r2SCAN gives orthorhombic Bi1 Ga1 Mg6 (space group Amm2, No. 38) a 4s orbital population per Ga atom (occupied states) of 1.8, a DOS-weighted average of E − E_F over occupied Ga 4s states of -5.85 eV, a 4p orbital population per Ga atom (occupied states) of 3.1, a DOS-weighted average of E − E_F over occupied Ga 4p states of -2.81 eV, a 6s orbital population per Bi atom (occupied states) of 1.9 and a DOS-weighted average of E − E_F over occupied Bi 6s states of -11.46 eV.

r2SCAN predicts that monoclinic Cu2 Ge1 Mn1 S2 Te2 (space group C2, No. 5) has a 4p orbital population per Ge atom (occupied states) of 2.3, a 5s orbital population per Te atom (occupied states) of 1.8, a tellurium 5s band centre (filled states only, valence band top at zero) of -11.55 eV, a 5p orbital population per Te atom (occupied states) of 4.6, a tellurium 5p band centre (filled states only, valence band top at zero) of -3.04 eV and a 3p orbital population per S atom (occupied states) of 4.8.

r2SCAN gives rhombohedral La1 Mg1 Pd4 Sb2 (space group R-3m, No. 166) a 5d orbital population per La atom (occupied states) of 2.1, a DOS-weighted average of E − E_F over occupied La 5d states of -2.36 eV, a 4f orbital population per La atom (occupied states) of 0.2, a DOS-weighted average of E − E_F over occupied La 4f states of -1.88 eV, a 4d orbital population per Pd atom (occupied states) of 9.5 and a DOS-weighted average of E − E_F over occupied Pd 4d states of -3.19 eV.

r²SCAN+rVV10 gives Tl5Te3 (space group I4/mcm) a 6s orbital population per Tl atom (occupied states) of 1.7, a DOS-weighted average of E − E_F over occupied Tl 6s states of -5.02 eV, a 6p orbital population per Tl atom (occupied states) of 1.2, a 5s orbital population per Te atom (occupied states) of 1.7, a DOS-weighted average of E − E_F over occupied Te 5s states of -10.49 eV and a 5p orbital population per Te atom (occupied states) of 4.3.

r²SCAN+rVV10 gives monoclinic Cr2 Ge1 K2 Se6 (space group C2/m, No. 12) a 3p orbital population per K atom (occupied states) of 6.0, a potassium 3p band centre (filled states only, valence band top at zero) of -14.06 eV, a 3d orbital population per Cr atom (occupied states) of 4.7, a chromium 3d band centre (filled states only, valence band top at zero) of -1.91 eV, a 4s orbital population per Ge atom (occupied states) of 1.4 and a germanium 4s band centre (filled states only, valence band top at zero) of -8.81 eV.

r2SCAN gives monoclinic Hf4 Pd3 Pt1 (space group Pm, No. 6) a 5d orbital population per Hf atom (occupied states) of 2.9, a DOS-weighted average of E − E_F over occupied Hf 5d states of -2.67 eV, a 4d orbital population per Pd atom (occupied states) of 9.1, a DOS-weighted average of E − E_F over occupied Pd 4d states of -4.14 eV, a 5d orbital population per Pt atom (occupied states) of 8.8 and a DOS-weighted average of E − E_F over occupied Pt 5d states of -4.41 eV.

r2SCAN gives triclinic Ac1 B2 I1 O4 (space group P-1, No. 2) a 2p orbital population per O atom (occupied states) of 4.8, an oxygen 2p band centre (filled states only, valence band top at zero) of -5.36 eV, a 5p orbital population per I atom (occupied states) of 5.2 and an iodine 5p band centre (filled states only, valence band top at zero) of -1.84 eV.

r2SCAN gives Ca2Rh5B2Sb (space group P4/mbm) a 5p orbital population per Sb atom (occupied states) of 3.4 and a DOS-weighted average of E − E_F over occupied Sb 5p states of -4.47 eV.

r²SCAN+rVV10 predicts that monoclinic C6H4N10S2Zn (space group C2/c, No. 15) has a 3d orbital population per Zn atom (occupied states) of 9.9, a zinc 3d band centre (filled states only, valence band top at zero) of -5.50 eV, a 2p orbital population per C atom (occupied states) of 2.3, a carbon 2p band centre (filled states only, valence band top at zero) of -5.33 eV, a 2p orbital population per N atom (occupied states) of 3.2 and a nitrogen 2p band centre (filled states only, valence band top at zero) of -4.92 eV.

r2SCAN gives tetragonal WO3 (space group P4/ncc) a 5d orbital population per W atom (occupied states) of 3.0, a tungsten 5d band centre (filled states only, valence band top at zero) of -4.29 eV, a 2p orbital population per O atom (occupied states) of 4.8 and an oxygen 2p band centre (filled states only, valence band top at zero) of -2.61 eV.

r2SCAN predicts that LiBiBO3 (space group P-1) has a 2p orbital population per O atom (occupied states) of 5.0 and an oxygen 2p band centre (filled states only, valence band top at zero) of -4.24 eV.

r²SCAN+U predicts that trigonal F9 K3 Mg2 Mn1 (space group P-3m1, No. 164) has a 3p orbital population per K atom (occupied states) of 6.0, a potassium 3p band centre (filled states only, valence band top at zero) of -12.27 eV, a 3d orbital population per Mn atom (occupied states) of 5.1, a manganese 3d band centre (filled states only, valence band top at zero) of -1.66 eV, a 2p orbital population per F atom (occupied states) of 5.8 and a fluorine 2p band centre (filled states only, valence band top at zero) of -4.08 eV.

r2SCAN predicts that orthorhombic ordered Hf0.0625Zr0.875Ti0.0625 (space group Amm2, No. 38) has a 5d orbital population per Hf atom (occupied states) of 2.9, a DOS-weighted average of E − E_F over occupied Hf 5d states of -1.48 eV, a 4d orbital population per Zr atom (occupied states) of 3.1, a DOS-weighted average of E − E_F over occupied Zr 4d states of -1.42 eV, a 3d orbital population per Ti atom (occupied states) of 2.8 and a DOS-weighted average of E − E_F over occupied Ti 3d states of -1.13 eV.

r²SCAN+rVV10 gives triclinic C11H19Cl4N3O2Sn (space group P-1, No. 2) a 5p orbital population per Sn atom (occupied states) of 1.1, a tin 5p band centre (filled states only, valence band top at zero) of -3.29 eV, a 2p orbital population per C atom (occupied states) of 2.9, a carbon 2p band centre (filled states only, valence band top at zero) of -4.31 eV, a 2p orbital population per O atom (occupied states) of 4.7 and an oxygen 2p band centre (filled states only, valence band top at zero) of -2.65 eV.

r²SCAN+rVV10 predicts that orthorhombic As1 Ba2 Mg1 P1 (space group Cmc2_1, No. 36) has a 5p orbital population per Ba atom (occupied states) of 6.0, a barium 5p band centre (filled states only, valence band top at zero) of -13.05 eV, a 4s orbital population per As atom (occupied states) of 1.8, an arsenic 4s band centre (filled states only, valence band top at zero) of -9.18 eV, a 4p orbital population per As atom (occupied states) of 5.0 and an arsenic 4p band centre (filled states only, valence band top at zero) of -1.18 eV.

r2SCAN predicts that Zr4InGeC2 (space group P-6m2) has a 4s orbital population per Ge atom (occupied states) of 1.5, a DOS-weighted average of E − E_F over occupied Ge 4s states of -8.57 eV, a 4p orbital population per Ge atom (occupied states) of 2.8, a DOS-weighted average of E − E_F over occupied Ge 4p states of -2.64 eV, a 2p orbital population per C atom (occupied states) of 3.3 and a DOS-weighted average of E − E_F over occupied C 2p states of -3.31 eV.

r2SCAN predicts that Ca2Ni3N2 (space group Cmce) has a 3d orbital population per Ni atom (occupied states) of 8.7, a DOS-weighted average of E − E_F over occupied Ni 3d states of -1.96 eV, a 2p orbital population per N atom (occupied states) of 4.5 and a DOS-weighted average of E − E_F over occupied N 2p states of -4.85 eV.

r2SCAN gives orthorhombic B1 Pd4 Sn1 (space group Cmc2_1, No. 36) a 4d orbital population per Pd atom (occupied states) of 9.3, a DOS-weighted average of E − E_F over occupied Pd 4d states of -3.40 eV, a 5s orbital population per Sn atom (occupied states) of 1.4, a DOS-weighted average of E − E_F over occupied Sn 5s states of -8.10 eV, a 5p orbital population per Sn atom (occupied states) of 2.6 and a DOS-weighted average of E − E_F over occupied Sn 5p states of -3.79 eV.

r²SCAN+U predicts that ZnInMoF6 (space group P312) has a 3d orbital population per Zn atom (occupied states) of 10, a zinc 3d band centre (filled states only, valence band top at zero) of -5.10 eV, a 5s orbital population per In atom (occupied states) of 1.9, an indium 5s band centre (filled states only, valence band top at zero) of -1.19 eV, a 5p orbital population per In atom (occupied states) of 0.3 and an indium 5p band centre (filled states only, valence band top at zero) of -4.80 eV.

r2SCAN gives orthorhombic Ag5 Mg6 Rh1 (space group Immm, No. 71) a 4d orbital population per Rh atom (occupied states) of 9.0, a DOS-weighted average of E − E_F over occupied Rh 4d states of -1.96 eV, a 4d orbital population per Ag atom (occupied states) of 9.9 and a DOS-weighted average of E − E_F over occupied Ag 4d states of -5.39 eV.

r2SCAN predicts that orthorhombic Ca1 In1 (space group Cmmm, No. 65) has a 5s orbital population per In atom (occupied states) of 1.5, a DOS-weighted average of E − E_F over occupied In 5s states of -5.31 eV, a 5p orbital population per In atom (occupied states) of 2.8 and a DOS-weighted average of E − E_F over occupied In 5p states of -1.66 eV.

r²SCAN+U gives CrTiIrO6 (space group P42nm) a 2p orbital population per O atom (occupied states) of 4.9 and an oxygen 2p band centre (filled states only, valence band top at zero) of -3.98 eV.

r2SCAN gives Ta3Se4 (space group C2/m) a 5d orbital population per Ta atom (occupied states) of 4.0, a DOS-weighted average of E − E_F over occupied Ta 5d states of -2.92 eV, a 4p orbital population per Se atom (occupied states) of 4.4 and a DOS-weighted average of E − E_F over occupied Se 4p states of -4.54 eV.

r2SCAN predicts that SrPt2Au4 (space group I4/mmm) has a 5d orbital population per Pt atom (occupied states) of 9.2, a DOS-weighted average of E − E_F over occupied Pt 5d states of -2.54 eV, a 5d orbital population per Au atom (occupied states) of 9.8 and a DOS-weighted average of E − E_F over occupied Au 5d states of -4.31 eV.